DFT (LDA) predicts that ordered W0.25Mo0.75N (P-6m2) has a lattice constant a of 2.826 Å and a lattice constant c of 11.29 Å.
HSE06@PBE gives a two-dimensional (2D) nanosheet of Sn2GeSSe5 (Cm) (thickness 1 layer) (remark: doubtful) an ionization potential of 6.46 eV.
PET-OMAD-S (machine-learned potential) predicts that Ag3Au2CuSn6 (R-3) has a shear modulus (Hill average) of 20.52 GPa, a Young's modulus (Hill average) of 56.34 GPa, an elastic constant C11 of 94.70 GPa, an elastic constant C12 of 69.55 GPa, an elastic constant C13 of 53.27 GPa and an elastic constant C33 of 123.7 GPa.
PW91 predicts that the (110) surface of RuCuAl (F-43m) (9.9 Å film) has a calculated band gap of 0.00 eV.
DFT (LDA) gives a (11-20) slab of ZrTi2 (P-6m2) (film thickness 4.7 Å) a calculated band gap of 0.00 eV.
DFT (LDA) gives P substituting for N (site 1 of 2) in Ta3CN2 (Cm) (1 in 12) (remark: doubtful: it includes the strain energy of another functional's geometry) a substitution energy of 3.81 eV.
HSE06@PBE gives Ge2N2O (Cmc21) a calculated band gap of 4.09 eV.
HSE03 gives ordered HgS0.5Se0.5 (P3m1) a calculated band gap of 0.00 eV.
DFT-PBE gives a (11-20) slab of ordered In0.4Al0.6P0.4As0.6 (R3m) (film thickness 4.1 Å) a mean distance to the nearest neighbour of 2.414 Å, a distance between the film's outermost nuclei of 2.944 Å and a shortest distance between two atoms of 2.307 Å.
DFT-PBE predicts that the (010) surface of Hf2TiMoC4 (C2/m) (7.9 Å film) (remark: doubtful: it includes the strain energy of another functional's geometry) has a surface energy of 3.15 J/m².
DFT-PBE predicts that ScTaGe4 (F222) has an energy of formation of -0.34 eV per atom.
DFT-PBEsol predicts that Zr substituting for Y in YSc2AlN4 (P2/m) (1 in 4) has a substitution energy of -1.13 eV.